We ran r2SCAN on NiRhF₆ in #148 and found that its local magnetic moment on Ni is 1.77 μ_B, its local magnetic moment on Rh is 0.55 μ_B and its local magnetic moment on F is 0.08 μ_B.

We ran r2SCAN with HSE06 band edges on a Zr_{Sc} center in Y₂ScInS₆ in #146 (growth conditions most conducive to defect formation) and found that its defect formation energy at the valence band maximum (q = +1) is -1.80 eV and its defect formation energy at the valence band maximum (q = 0) is 0.71 eV.

We ran r2SCAN with HSE06 band edges on a v_{Ta} center in LaTa₃O₉ in #12 (4i site, fractional coordinates 0.42, 0, 0.26, growth regime where this defect forms most readily) (remark: further charges may be stable) and found that its defect formation energy E^f for a mid-gap Fermi level is 6.12 eV.

We ran r2SCAN with HSE06 band edges on a Rbᵢ center in Rb₂Ag₄S₃ in #12 and found that its transition level ε(+1/0) measured from the VBM is 0.92 eV and its transition level ε(+1/0) measured down from the CBM is 0.02 eV.

We ran r2SCAN with HSE06 band edges on a v_{Zn} center in Li₃Zn₂SbO₆ in #12 (remark: further charges may be stable) and found that its no. of unpaired electrons for defect charge +2 is 0.00, its no. of unpaired electrons for defect charge -1 is 1 and its no. of unpaired electrons for defect charge -2 is 0.00.

We ran HSE06 on the Li_{Zn}–Mg_{Zn} complex in InGaZnO₄ in #10 (chemically ordered alloy) and found that its E_bind (E_F at the VBM, positive = bound) is 0.11 eV, its E_bind (E_F at midgap, positive = bound) is 0.03 eV, its E_bind (E_F at the CBM, positive = bound) is 0.03 eV and its E_bind (neutral defects, positive = bound) is 0.02 eV.

When the C_{N}–C_{N} complex in hexagonal BN is calculated with r2SCAN, the transition level ε(+1/0) measured from the VBM is 0.06 eV, the transition level ε(0/-1) measured from the VBM is 1.59 eV and the transition level ε(-1/-2) measured from the VBM is 3.32 eV.

We ran r2SCAN+U on the (101) surface of RbMnF4·H2O in C2/c (ending in H (out of FH) over Rb, F (out of FH) and O) and found that its sphere-integrated magnetisation of the outermost manganese atoms is 3.21 μ_B.

We ran r2SCAN on the (101̄1) surface of NiPt₂Ag in #166 (outermost layer half a plane of Ag, subsurface Pt) and found that its E_vac − E_F is 4.90 eV.

When Y₆FeSb₂ in #189 is calculated with r2SCAN+rVV10, the shortest Y–Fe bond length is 2.86 Å and the shortest Y–Sb bond length is 3.20 Å.

We ran HSE06 on the N_{O}–N_{O} complex in MgO (remark: N_O–N_O(+4) may not be converged; N_O(+4) may not be converged) and found that its E_bind (E_F at the VBM, positive = bound) is 2.78 eV.

When Cl on C's site next to Mg on Si's site in 4H-SiC in P63mc is calculated with r2SCAN, the transition level ε(+1/0) measured from the VBM is 1.98 eV and the transition level ε(0/-1) measured from the VBM is 2.39 eV.

We ran r2SCAN+rVV10 with HSE06 band edges on a N_{O} center in C₁₄H₆K₂O₁₈Tb₂ in #2 (2i site at (0.48, 0.93, 0.21), in equilibrium with the host's decomposition products) (remark: further charges may be stable) and found that its defect formation energy E^f for a mid-gap Fermi level is 2.20 eV.

We ran r2SCAN on the (110) surface of cubic SrZrO₃ in #221 (outermost layer half a plane of O, subsurface SrZrO) and found that its calculated surface bandgap E_g is 3.67 eV.

When a Hᵢ center in HT-clinoenstatite MgSiO₃ is calculated with HSE06, the transition level ε(+1/-1) measured from the VBM is 4.59 eV and the transition level ε(+1/-1) measured down from the CBM is 1.99 eV.

When CrGeSe₄ in #12 is calculated with r2SCAN+rVV10, the volume per atom is 21.8 Å3/atom.

We ran r2SCAN+rVV10 with HSE06 band edges on a Ga_{Ge} center in GeSb₄S₇ in #11 (growth conditions most conducive to defect formation) (remark: further charges may be stable) and found that its defect formation energy E^f for a mid-gap Fermi level is 0.95 eV.

We ran r2SCAN on the (11-2) surface of La2Ti2SiO9 in C2/m (ending in O over O and 2 O) and found that its calculated surface bandgap E_g is 2.75 eV.

We ran r2SCAN on a neutral v_{Li} center in Li₄LaAg₅ in #123 (2g position, fractional coordinates 0, 0, 0.23, Li-rich chemical potential) (remark: Another defect let the crystal relax to a form that is 5 meV per atom lower, so the crystal may be unstable, though in a metal so small a gain may come from the sampling of k-points) and found that its formation enthalpy is 1.07 eV.

When the (110) surface of Rb₂HgO₂ in #139 (outermost layer Rb₂HgO₂, subsurface Rb₂HgO₂, from the bulk band edges) is calculated with r2SCAN, the EA is 1.57 eV.

We ran HSE06 on the La_{Al}–Zn_{Al} complex in corundum (Al₂O₃) (remark: the host may rearrange around La_Al–Zn_Al(+2); another spin is within 0.1 eV) and found that its spin magnetic moment in the +2 charge state is 3 μ_B.

We ran r2SCAN on Bi₂Ge₃O₉ in #176 and found that its enthalpy of formation is -1.65 eV per atom.

When Zr on Y's site in orthorhombic LaYO3 in Pnma is calculated with r2SCAN with HSE06 band edges (remark: further charges may be stable), the zero-phonon line for hole capture in charge state 0 is 5.26 eV, the structural relaxation energy after a defect of charge 0 captures a hole is 0.95 eV, the mean phonon energy of the q → q + 1 hole-capture transition with q = 0 is 65 meV, the S (Huang–Rhys, lower bound) for h⁺ capture at q = 0 is 14.7, the classical activation energy for non-radiative capture of a hole by the defect with charge 0 is 4.91 eV and the PL band maximum ħω_max for radiative capture of a VBM hole in charge state 0 is 4.31 eV.

When a v_{Zn} center in CuZn₃InS₅ in #1 (Wyckoff position 1a at (0.99, 0.4, 0.79), chemical potentials most favourable to the defect) is calculated with r2SCAN with HSE06 band edges (remark: further charges may be stable), the defect formation energy E^f for a mid-gap Fermi level is 0.71 eV.